Calculated properties

Q: What does PBE give for tetragonal ErRh2Si (No. 141) (NM calculation)?
A: The G-modulus is 49 GPa and the Young modulus is 133 GPa.

Q: What does PBE give for orthorhombic TaReSi (No. 46)?
A: The G-modulus is 111 GPa and the Young modulus is 291 GPa.

Q: What does r2SCAN give for triclinic BaO2H2(O2) (No. 2)?
A: The G-modulus is 26 GPa and the Young modulus is 66 GPa.

Q: What does r2SCAN give for trigonal TlAsTeO6 (No. 149)?
A: The G-modulus is 31 GPa and the Young modulus is 80 GPa.